First-principles data

- cleavage of the Si–O bond in Si(CH3)(OH)2-OSiH3, a molecular model of low-k organosilicate glass, by aqueous HF, 6 additional explicit water molecules, 1 M etchant, associative mechanism: ωB97M-V/C-PCM//B3LYP-D4 (remark: this method missed its lab check) complexation free energy at 25 °C (reactant complex minus separated reactants) 24.2 kJ mol⁻¹, Gibbs free energy of the first transition state (Si-F bond formation) relative to the separated reactants at 25 °C 68.0 kJ mol⁻¹, Gibbs free energy change for forming the intermediate adduct from the separated reactants at 25 °C 57.2 kJ mol⁻¹, ΔG(separated reactants → TS2) for Si–O bond cleavage with transfer of hydrogen at 25 °C 60.6 kJ mol⁻¹, ΔG of the product complex vs. separated reactants (25 °C) 12.7 kJ mol⁻¹
- wet-etch reaction in which liquid water breaks the Si-Si bond of silicon modeled as a Si(OH)3-SiH(SiH3)2 cluster, +3 explicit H2O, pure H2O, associative: ωB97M-V/C-PCM//B3LYP-D4 (remark: this method missed its lab check) complexation free energy at 25 °C (reactant complex minus separated reactants) 15.2 kJ mol⁻¹, free energy of intermediate 1 (adduct) at 25 °C with respect to the separated reactants 59.7 kJ mol⁻¹, ΔG‡ measured from the separated reactants at 25 °C (TS2: Si–Si scission and H transfer) 92.4 kJ mol⁻¹, Gibbs free energy of the second intermediate (bond cleaved, new group on the central atom) relative to the separated reactants at 25 °C 61.4 kJ mol⁻¹, ΔG of the product complex vs. separated reactants (25 °C) -87.0 kJ mol⁻¹
- the aqueous cleavage of the Sn-N bond of SnF3-NHSn(OH)3 (a cluster model of the oxidised surface of a nitride of Sn) by HF with H3O⁺, 3 further explicit waters, etchant at 1 mol/L, its parts already together, a path on which the metal first binds the new group: ωB97M-V/SMD//B3LYP-D4 (remark: this method missed its lab check; includes the metal's uptake of water; the metal may hold too few waters; forms with a further bridge, which can be much lower, were left out) complexation free energy at 25 °C (reactant complex minus separated reactants) -183.0 kJ mol⁻¹, Gibbs activation energy ΔG‡ of TS1 measured from the separate reactants (2 H transfers with formation of the Sn-F bond, 25 °C) -134.5 kJ mol⁻¹, Gibbs free energy change from the separated reactants to the bond-intact intermediate bearing a new non-water ligand on the metal center at 25 °C -212.6 kJ mol⁻¹, ΔG(separated reactants → TS2) for Sn–N bond cleavage with transfer of hydrogen at 25 °C -124.6 kJ mol⁻¹, ΔG of the product complex vs. separated reactants (25 °C) -244.4 kJ mol⁻¹
- breaking of the Ta-O bond in a cluster model of Ta2O5, TaO(OH)2-OTaO(OH)2, on reaction with OH⁻ in the aqueous phase, extra explicit H2O: 3, etchant: 1 mol/L, reaction type: hydrolysis: ωB97M-V/C-PCM//B3LYP-D4 (remark: this method missed its lab check; includes the metal's uptake of water; the metal may hold too few waters; forms with a further bridge, which can be much lower, were left out) complexation free energy at 25 °C (reactant complex minus separated reactants) -197.3 kJ mol⁻¹, transition-state Gibbs energy with respect to the separated reactants (Ta–O scission, 25 °C) -141.2 kJ mol⁻¹, ΔG of the product complex vs. separated reactants (25 °C) -143.7 kJ mol⁻¹
- the aqueous cleavage of the Si-O bond of Si(OSiH3)F2-OSiH3 (a cluster model of SiO2) by water, no further explicit waters, etchant at 1 mol/L, direct path with no adduct: LC-ωPBE-D3(BJ)/SMD//B3LYP-D4 (remark: this method missed its lab check) complexation free energy at 25 °C (reactant complex minus separated reactants) 17.0 kJ mol⁻¹, ΔG(TS) relative to separated reactants (Si–O formation, Si–O scission, H transfer, 25 °C) 124.4 kJ mol⁻¹, ΔG of the product complex vs. separated reactants (25 °C) 29.1 kJ mol⁻¹
- breaking of the Si-Ge bond in a cluster model of SiGe, Si(GeH3)(OH)F-GeH3, on reaction with HF2⁻ in the aqueous phase, 3 additional explicit water molecules, 1 M etchant, associative mechanism: ωB97M-V/C-PCM//B3LYP-D4 (remark: this method missed its lab check) complexation free energy at 25 °C (reactant complex minus separated reactants) 21.7 kJ mol⁻¹, Gibbs free energy of the first transition state (Si-F bond formation) relative to the separated reactants at 25 °C 27.1 kJ mol⁻¹, free energy of intermediate 1 (adduct) at 25 °C with respect to the separated reactants 5.2 kJ mol⁻¹, Gibbs free energy of the second intermediate (bond cleaved, new group on the central atom) relative to the separated reactants at 25 °C 20.9 kJ mol⁻¹, Gibbs free energy of TS3 (H transfer) relative to the separated reactants at 25 °C 24.7 kJ mol⁻¹, ΔG of the product complex vs. separated reactants (25 °C) -110.8 kJ mol⁻¹
- the aqueous cleavage of the Al-O bond of AlF2(H2O)-OAl(OH)2(H2O) (a cluster model of Al2O3) by HF with H3O⁺, 3 further explicit waters, etchant at 1 mol/L, its parts already together, a path on which the metal first binds the new group: r2SCAN-D4/SMD//B3LYP-D4 (remark: this method missed its lab check; includes the metal's uptake of water; the metal may hold too few waters; forms with a further bridge, which can be much lower, were left out) complexation free energy at 25 °C (reactant complex minus separated reactants) -74.2 kJ mol⁻¹, Gibbs free energy of the first transition state (Al-F bond formation) relative to the separated reactants at 25 °C -59.5 kJ mol⁻¹, Gibbs free energy change from the separated reactants to the bond-intact intermediate bearing a new non-water ligand on the metal center at 25 °C -103.4 kJ mol⁻¹, free energy of the second transition state (Al–O bond breaking) relative to the isolated reactants at 25 °C -61.4 kJ mol⁻¹, ΔG of the product complex vs. separated reactants (25 °C) -71.8 kJ mol⁻¹
- Zr(OH)3-OZr(OH)3 + NH2OH(aq) (Zr–O cleavage, attack via the etchant's O, ZrO2 cluster model), microsolvated by 3 extra waters, 1 mol/L etchant, metal binds the entering ligand first: ωB97M-V/C-PCM//B3LYP-D4 (remark: this method missed its lab check; includes the metal's uptake of water; the metal may hold too few waters; forms with a further bridge, which can be much lower, were left out) complexation free energy at 25 °C (reactant complex minus separated reactants) -87.0 kJ mol⁻¹, Gibbs free energy change from the separated reactants to the bond-intact intermediate bearing a new non-water ligand on the metal center at 25 °C -140.5 kJ mol⁻¹, free energy of the second transition state (Zr–O bond breaking) relative to the isolated reactants at 25 °C -75.4 kJ mol⁻¹, ΔG of the product complex vs. separated reactants (25 °C) -112.5 kJ mol⁻¹
- breaking of the Sc-N bond in a cluster model of ScN, ScF2(H2O)-NHSc(OH)2(H2O), on reaction with HF2⁻ in the aqueous phase, microsolvated by 3 extra waters, 1 mol/L etchant, metal binds the entering ligand first: ωB97M-V/C-PCM//B3LYP-D4 (remark: this method missed its lab check; includes the metal's uptake of water; the metal may hold too few waters; forms with a further bridge, which can be much lower, were left out) complexation free energy at 25 °C (reactant complex minus separated reactants) -109.4 kJ mol⁻¹, Gibbs free energy of the first transition state (Sc-F bond formation) relative to the separated reactants at 25 °C -87.7 kJ mol⁻¹, ΔG of the first intermediate (bond unbroken, new non-aqua ligand on the metal) vs. separated reactants at 25 °C -161.5 kJ mol⁻¹, Gibbs energy of the Sc–F bond-forming transition state (TS2) at 25 °C measured from the reactants at infinite separation -117.2 kJ mol⁻¹, second-intermediate free energy referenced to the free reactants (bond not yet broken, entering group other than water bonded to the metal, 25 °C) -171.0 kJ mol⁻¹, Gibbs energy ΔG at 25 °C of transition state 3 (scandium–nitrogen bond cleavage accompanied by hydrogen transfer) referenced to infinitely separated reactants -121.2 kJ mol⁻¹
- wet-etch step in which H3PO4 in water breaks the Si-O bond of the SiO2 cluster model SiF3-OSiF3, 3 additional explicit water molecules, 1 M etchant, associative mechanism: ωB97M-V/SMD//B3LYP-D4 (remark: this method missed its lab check) complexation free energy at 25 °C (reactant complex minus separated reactants) 14.4 kJ mol⁻¹, activation free energy ΔG‡ from the isolated reactants to TS1 at 25 °C (H transfer with formation of the Si-O bond) 15.1 kJ mol⁻¹, free energy of intermediate 1 (adduct) at 25 °C with respect to the separated reactants 0.0 kJ mol⁻¹, Gibbs energy of the Si–O bond-forming transition state (TS2) at 25 °C measured from the reactants at infinite separation 18.2 kJ mol⁻¹, Gibbs energy ΔG of the 2nd intermediate (addition complex) relative to the infinitely separated reactants at 25 °C -8.3 kJ mol⁻¹, Gibbs energy ΔG at 25 °C of the third TS referenced to the separated reactants (Si–O bond rupture accompanied by 2 hydrogen transfers) 31.4 kJ mol⁻¹
- the aqueous cleavage of the Ge-O bond of Ge(OH)3-OSiH3 (a cluster model of SiGe's oxide) by acid hydrolysis with H3O⁺, 1 further explicit water, etchant at 1 mol/L, associative path: ωB97M-V/C-PCM//B3LYP-D4 (remark: this method missed its lab check; with so few waters the separated reactants lie too high, so the etchant seems too reactive) complexation free energy at 25 °C (reactant complex minus separated reactants) 29.5 kJ mol⁻¹, free energy of intermediate 1 (adduct) at 25 °C with respect to the separated reactants 54.4 kJ mol⁻¹, Gibbs energy ΔG of the 2nd intermediate (addition complex) relative to the infinitely separated reactants at 25 °C 34.8 kJ mol⁻¹, Gibbs energy ΔG at 25 °C of transition state 3 (germanium–oxygen bond cleavage accompanied by hydrogen transfer) referenced to infinitely separated reactants 47.3 kJ mol⁻¹, ΔG of the product complex vs. separated reactants (25 °C) 47.8 kJ mol⁻¹
- water-induced Si–O bond scission of Si(OH)3-OH in aqueous medium, associative path, 1 extra explicit water, pure water: LC-ωPBE-D3(BJ)/SMD//B3LYP-D4 (remark: this method missed its lab check) complexation free energy at 25 °C (reactant complex minus separated reactants) 14.7 kJ mol⁻¹, Gibbs free energy of the first transition state (Si-O bond formation) relative to the separated reactants at 25 °C 70.1 kJ mol⁻¹, Gibbs free energy change for forming the intermediate adduct from the separated reactants at 25 °C 63.8 kJ mol⁻¹, relative Gibbs energy of TS2 at 25 °C (Si-O cleavage and 2 H transfers, separated reactants set to zero) 105.1 kJ mol⁻¹, ΔG of the product complex vs. separated reactants (25 °C) 15.0 kJ mol⁻¹
- aqueous cleavage of the Si-Si bond of Si(OH)3-Si(OH)3 (a cluster model of silicon) by water, +3 explicit H2O, pure H2O, associative: PBE0-D3(BJ)/SMD//B3LYP-D4 (remark: this method missed its lab check) complexation free energy at 25 °C (reactant complex minus separated reactants) 4.6 kJ mol⁻¹, free energy of intermediate 1 (adduct) at 25 °C with respect to the separated reactants 80.6 kJ mol⁻¹, ΔG(separated reactants → TS2) for Si–Si bond cleavage at 25 °C 108.7 kJ mol⁻¹, Gibbs free energy of the second intermediate (bond cleaved, new group on the central atom) relative to the separated reactants at 25 °C 67.1 kJ mol⁻¹, ΔG(TS3, 3 H transfers) vs. separated reactants at 25 °C 85.2 kJ mol⁻¹, ΔG of the product complex vs. separated reactants (25 °C) -114.6 kJ mol⁻¹
- Si-N bond scission by aqueous HF in SiF3-NHSiH3 (a model cluster for Si3N4), no further explicit waters, etchant at 1 mol/L, associative path: ωB97M-V/SMD//B3LYP-D4 (remark: this method missed its lab check) complexation free energy at 25 °C (reactant complex minus separated reactants) 23.1 kJ mol⁻¹, activation free energy ΔG‡ from the isolated reactants to TS1 at 25 °C (H transfer with formation of the Si-F bond) 82.3 kJ mol⁻¹, Gibbs free energy change for forming the intermediate adduct from the separated reactants at 25 °C -51.7 kJ mol⁻¹, ΔG of the product complex vs. separated reactants (25 °C) -14.8 kJ mol⁻¹
- the aqueous oxidation of the Si-H bond of SiH(GeH3)2-H (a cluster model of SiGe) by H2SO5, 3 further explicit waters, etchant at 1 mol/L, its parts already together, one-step oxidation: ωB97M-V/C-PCM//B3LYP-D4 (remark: this method missed its lab check) complexation free energy at 25 °C (reactant complex minus separated reactants) 39.8 kJ mol⁻¹, ΔG of the product complex vs. separated reactants (25 °C) -387.7 kJ mol⁻¹
- the aqueous cleavage of the Si-O bond of Si(OH)3-OGe(OH)3 (a cluster model of SiGe's oxide) by HF with H3PO4, 3 further explicit waters, etchant at 1 mol/L, its parts already together, associative path: r2SCAN-D4/SMD//B3LYP-D4 (remark: this method missed its lab check) complexation free energy at 25 °C (reactant complex minus separated reactants) 6.3 kJ mol⁻¹, activation free energy ΔG‡ from the isolated reactants to TS1 at 25 °C (H transfer with formation of the Si-F bond) 41.8 kJ mol⁻¹, free energy of intermediate 1 (adduct) at 25 °C with respect to the separated reactants 20.0 kJ mol⁻¹, TS2 free energy referenced to the free reactants (H-transfer step, T = 25 °C) 18.6 kJ mol⁻¹, Gibbs energy ΔG of the 2nd intermediate (addition complex) relative to the infinitely separated reactants at 25 °C 9.4 kJ mol⁻¹, Gibbs energy ΔG of the Si–O bond-breaking transition state TS3 at 25 °C referenced to infinitely separated reactants 17.6 kJ mol⁻¹
- Si-C bond rupture in the SiF3-CH2NH2 model cluster by F⁻(aq), representing a pristine or plasma-processed low-k film, 3 additional explicit water molecules, 1 M etchant, associative mechanism: ωB97M-V/C-PCM//B3LYP-D4 (remark: this method missed its lab check) complexation free energy at 25 °C (reactant complex minus separated reactants) 42.2 kJ mol⁻¹, free energy of intermediate 1 (adduct) at 25 °C with respect to the separated reactants -40.5 kJ mol⁻¹, Gibbs energy of the Si–F bond-forming transition state (TS2) at 25 °C measured from the reactants at infinite separation -9.6 kJ mol⁻¹, Gibbs energy ΔG of the 2nd intermediate (addition complex) relative to the infinitely separated reactants at 25 °C -43.8 kJ mol⁻¹, Gibbs energy of the third transition state relative to the separated reactants (Si-C breaks and 3 H transfers, 25 °C) 63.6 kJ/mol, ΔG of the product complex vs. separated reactants (25 °C) -137.9 kJ mol⁻¹
- the aqueous oxidation of the Si-H bond of SiH2(SiH3)-H (a cluster model of silicon) by H2O2 with HCl, 3 further explicit waters, etchant at 1 mol/L, its parts already together, one-step oxidation: ωB97M-V/C-PCM//B3LYP-D4 (remark: this method missed its lab check) complexation free energy at 25 °C (reactant complex minus separated reactants) 34.3 kJ mol⁻¹, ΔG of the product complex vs. separated reactants (25 °C) -402.5 kJ mol⁻¹
- the aqueous oxidation of the Ge-Si bond of GeH(SiH3)(OH)-SiH3 (a cluster model of SiGe) by peracetic acid with HF, 3 further explicit waters, etchant at 1 mol/L, its parts already together, multistep oxidation: PBE0-D3(BJ)/SMD//B3LYP-D4 (remark: this method missed its lab check) complexation free energy at 25 °C (reactant complex minus separated reactants) 17.0 kJ mol⁻¹, Gibbs activation energy ΔG‡ of TS1 measured from the separate reactants (3 H transfers with formation of the Si-O bond, 25 °C) 60.7 kJ mol⁻¹, Gibbs free energy of the intermediate (bond intact) relative to the separated reactants at 25 °C 57.3 kJ mol⁻¹, Gibbs energy of the second transition state relative to the separated reactants (Ge-O forms, Ge-Si breaks, O-O breaks and 3 H transfers, 25 °C) 66.3 kJ/mol, ΔG of the product complex vs. separated reactants (25 °C) -420.2 kJ mol⁻¹
- Si(OH)3-Ge(SiH3)3 + CH3C(O)OOH reaction in water (Si-Ge bond oxidation, cluster model of SiGe), explicit solvation by 3 extra waters, 1 molar etchant, oxidation in more than one elementary step: LC-ωPBE-D3(BJ)/SMD//B3LYP-D4 (remark: this method missed its lab check) complexation free energy at 25 °C (reactant complex minus separated reactants) 14.5 kJ mol⁻¹, activation free energy ΔG‡ from the isolated reactants to TS1 at 25 °C (H transfer with formation of the Si-O bond) 75.1 kJ mol⁻¹, Gibbs free energy change for forming the intermediate adduct from the separated reactants at 25 °C 69.1 kJ mol⁻¹, Gibbs energy at 25 °C of the 2nd TS (forming bond Ge–O, breaking bonds Si–Ge and O–O) minus that of the separated reactants 89.4 kJ mol⁻¹, ΔG of the product complex vs. separated reactants (25 °C) -434.0 kJ mol⁻¹
- OH⁻-mediated Si–Si scission of SiH3-SiH3 (a cluster representing silicon) in aqueous medium, cluster-continuum, 1 added explicit waters, etchant at 1 M, addition–elimination via an adduct: LC-ωPBE-D3(BJ)/SMD//B3LYP-D4 (remark: this method missed its lab check; with so few waters the separated reactants lie too high, so the etchant seems too reactive) complexation free energy at 25 °C (reactant complex minus separated reactants) 27.5 kJ mol⁻¹, Gibbs free energy of the first transition state (Si-O bond formation) relative to the separated reactants at 25 °C 40.0 kJ mol⁻¹, free energy of intermediate 1 (adduct) at 25 °C with respect to the separated reactants 16.5 kJ mol⁻¹, ΔG(separated reactants → TS2) for Si–Si bond cleavage at 25 °C 35.2 kJ mol⁻¹, Gibbs free energy of the second intermediate (bond cleaved, new group on the central atom) relative to the separated reactants at 25 °C 11.9 kJ mol⁻¹, Gibbs free energy of TS3 (H transfer) relative to the separated reactants at 25 °C 12.2 kJ mol⁻¹
- Si-N cleavage reaction in silicon nitride wet etching by aqueous HF2⁻ (model cluster Si(NH2)2(OH)-NHSiH3), cluster-continuum, 1 added explicit waters, etchant at 1 M, addition–elimination via an adduct: r2SCAN-D4/SMD//B3LYP-D4 (remark: this method missed its lab check; with so few waters the separated reactants lie too high, so the etchant seems too reactive) complexation free energy at 25 °C (reactant complex minus separated reactants) 7.8 kJ mol⁻¹, Gibbs free energy of the first transition state (Si-F bond formation) relative to the separated reactants at 25 °C 46.3 kJ mol⁻¹, free energy of intermediate 1 (adduct) at 25 °C with respect to the separated reactants -23.6 kJ mol⁻¹, TS2 free energy referenced to the free reactants (H-transfer step, T = 25 °C) 37.9 kJ mol⁻¹, Gibbs energy ΔG of the 2nd intermediate (addition complex) relative to the infinitely separated reactants at 25 °C 40.2 kJ mol⁻¹, Gibbs free energy of TS3 (H transfer) relative to the separated reactants at 25 °C 39.3 kJ mol⁻¹
- aqueous acid attack by H3O⁺ on cluster-modeled AlN (AlCl2(H2O)-NHAl(OH)2(H2O)) with hydrolytic Al-N bond rupture, extra explicit H2O: 3, etchant: 1 mol/L, reaction type: hydrolysis: PBE0-D3(BJ)/SMD//B3LYP-D4 (remark: this method missed its lab check; includes the metal's uptake of water; the metal may hold too few waters; forms with a further bridge, which can be much lower, were left out) complexation free energy at 25 °C (reactant complex minus separated reactants) -17.5 kJ mol⁻¹, transition-state Gibbs energy with respect to the separated reactants (Al–N scission, 25 °C) 37.8 kJ mol⁻¹, ΔG of the product complex vs. separated reactants (25 °C) -75.4 kJ mol⁻¹
- HF2⁻-mediated Si–N bond breaking with NH4⁺ participation in the SiCN model compound Si(CH3)(NH2)2-NHSiH3 in water, 3 more waters included explicitly, 1 mol dm⁻³ etchant with its components already associated, proceeds associatively: PBE0-D3(BJ)/SMD//B3LYP-D4 (remark: this method missed its lab check) complexation free energy at 25 °C (reactant complex minus separated reactants) -1.1 kJ mol⁻¹, Gibbs free energy of the first transition state (Si-F bond formation) relative to the separated reactants at 25 °C 27.3 kJ mol⁻¹, free energy of intermediate 1 (adduct) at 25 °C with respect to the separated reactants -29.3 kJ mol⁻¹, TS2 free energy referenced to the free reactants (H-transfer step, T = 25 °C) -19.6 kJ mol⁻¹, Gibbs energy ΔG of the 2nd intermediate (addition complex) relative to the infinitely separated reactants at 25 °C -23.6 kJ mol⁻¹, ΔG(TS3, Si–F formation) vs. separated reactants at 25 °C 6.7 kJ mol⁻¹
- rupture of the silicon–oxygen bond of the low-k organosilicate model compound Si(CH3)(OH)2-OSiH3 by the F⁻ anion in an aqueous medium, no further explicit waters, etchant at 1 mol/L, associative path: PBE0-D3(BJ)/SMD//B3LYP-D4 (remark: this method missed its lab check; with so few waters the separated reactants lie too high, so the etchant seems too reactive) complexation free energy at 25 °C (reactant complex minus separated reactants) -42.2 kJ mol⁻¹, Gibbs free energy of the first transition state (Si-F bond formation) relative to the separated reactants at 25 °C -5.5 kJ mol⁻¹, Gibbs free energy change for forming the intermediate adduct from the separated reactants at 25 °C -27.1 kJ mol⁻¹, free energy of the second transition state (Si–O bond breaking) relative to the isolated reactants at 25 °C -3.0 kJ mol⁻¹, ΔG of the product complex vs. separated reactants (25 °C) -33.9 kJ mol⁻¹
- aqueous acid attack by H3O⁺ on cluster-modeled SiO2 (Si(OH)2F-OSi(OH)3) with hydrolytic Si-O bond rupture, 6 additional explicit water molecules, 1 M etchant, associative mechanism: r2SCAN-D4/SMD//B3LYP-D4 (remark: this method missed its lab check; probably too high, as the hydronium must stay beside the bond) complexation free energy at 25 °C (reactant complex minus separated reactants) 1.4 kJ mol⁻¹, activation free energy ΔG‡ from the isolated reactants to TS1 at 25 °C (H transfer with formation of the Si-O bond) 41.2 kJ mol⁻¹, free energy of intermediate 1 (adduct) at 25 °C with respect to the separated reactants 37.2 kJ mol⁻¹, TS2 free energy referenced to the free reactants (H-transfer step, T = 25 °C) 44.7 kJ mol⁻¹, Gibbs energy ΔG of the 2nd intermediate (addition complex) relative to the infinitely separated reactants at 25 °C 46.9 kJ mol⁻¹, Gibbs energy ΔG of the Si–O bond-breaking transition state TS3 at 25 °C referenced to infinitely separated reactants 52.1 kJ mol⁻¹
- Si-N bond scission by aqueous H3PO4 in Si(OH)3-N(SiH3)2 (a model cluster for Si3N4), 3 additional explicit water molecules, 1 M etchant, associative mechanism: r2SCAN-D4/SMD//B3LYP-D4 (remark: this method missed its lab check) complexation free energy at 25 °C (reactant complex minus separated reactants) 7.9 kJ mol⁻¹
- Si–N bond cleavage by OH⁻ at Si(NH2)2-NH in the Si(NH2)2NH(SiH2NH)3 ring (silicon nitride cluster model) in aqueous solution, 3 additional explicit water molecules, 1 M etchant, associative mechanism: PBE0-D3(BJ)/SMD//B3LYP-D4 (remark: this method missed its lab check) complexation free energy at 25 °C (reactant complex minus separated reactants) 25.0 kJ mol⁻¹, Gibbs free energy of the first transition state (Si-O bond formation) relative to the separated reactants at 25 °C 64.6 kJ mol⁻¹, Gibbs free energy change for forming the intermediate adduct from the separated reactants at 25 °C 31.3 kJ mol⁻¹, ΔG(separated reactants → TS2) for Si–N bond cleavage with transfer of hydrogen at 25 °C 69.0 kJ mol⁻¹, ΔG of the product complex vs. separated reactants (25 °C) -23.4 kJ mol⁻¹
- the aqueous cleavage of the Si-N bond of Si(OH)2F-NHSiH3 (a cluster model of silicon nitride) by OH⁻ with N(CH3)4⁺, 3 further explicit waters, etchant at 1 mol/L, its parts already together, associative path: ωB97M-V/SMD//B3LYP-D4 (remark: this method missed its lab check) complexation free energy at 25 °C (reactant complex minus separated reactants) -36.5 kJ mol⁻¹, Gibbs activation energy ΔG‡ of TS1 measured from the separate reactants (2 H transfers with formation of the Si-O bond, 25 °C) 24.2 kJ mol⁻¹, free energy of intermediate 1 (adduct) at 25 °C with respect to the separated reactants -28.3 kJ mol⁻¹, TS2 free energy referenced to the free reactants (H-transfer step, T = 25 °C) 11.0 kJ mol⁻¹, Gibbs energy ΔG of the 2nd intermediate (addition complex) relative to the infinitely separated reactants at 25 °C 3.7 kJ mol⁻¹, Gibbs free energy of the third intermediate (adduct) relative to the separated reactants at 25 °C -8.4 kJ mol⁻¹
- the aqueous cleavage of the Si-O bond of Si(OH)3-OSiH3 (a cluster model of SiO2) by OH⁻, 6 further explicit waters, etchant at 1 mol/L, associative path: PBE0-D3(BJ)/SMD//B3LYP-D4 (remark: this method missed its lab check) complexation free energy at 25 °C (reactant complex minus separated reactants) -20.7 kJ mol⁻¹, activation free energy ΔG‡ from the isolated reactants to TS1 at 25 °C (H transfer with formation of the Si-O bond) 39.4 kJ mol⁻¹, Gibbs free energy change for forming the intermediate adduct from the separated reactants at 25 °C 8.5 kJ mol⁻¹, free energy of the second transition state (Si–O bond breaking) relative to the isolated reactants at 25 °C 31.3 kJ mol⁻¹, ΔG of the product complex vs. separated reactants (25 °C) -24.2 kJ mol⁻¹
- F⁻-induced Si–O bond scission in the SiO2 model cluster Si(OSiH3)F2-OSiH3 in water, 4 additional explicit water molecules, 1 M etchant, associative mechanism: r2SCAN-D4/SMD//B3LYP-D4 (remark: this method missed its lab check) complexation free energy at 25 °C (reactant complex minus separated reactants) 12.4 kJ mol⁻¹, Gibbs free energy of the first transition state (Si-F bond formation) relative to the separated reactants at 25 °C 13.9 kJ mol⁻¹, free energy of intermediate 1 (adduct) at 25 °C with respect to the separated reactants -14.4 kJ mol⁻¹, Gibbs energy of the Si–O bond-forming transition state (TS2) at 25 °C measured from the reactants at infinite separation 8.8 kJ mol⁻¹, Gibbs energy ΔG of the 2nd intermediate (addition complex) relative to the infinitely separated reactants at 25 °C -2.0 kJ mol⁻¹, ΔG(TS3, 3 H transfers) vs. separated reactants at 25 °C 21.3 kJ mol⁻¹
- the aqueous cleavage of the Si-O bond of SiH(GeH3)2-OH (a cluster model of SiGe) by water, 3 further explicit waters, in pure water, associative path: PBE0-D3(BJ)/SMD//B3LYP-D4 (remark: this method missed its lab check) complexation free energy at 25 °C (reactant complex minus separated reactants) 8.1 kJ mol⁻¹, Gibbs free energy change for forming the intermediate adduct from the separated reactants at 25 °C 82.4 kJ mol⁻¹, ΔG of the product complex vs. separated reactants (25 °C) 7.6 kJ mol⁻¹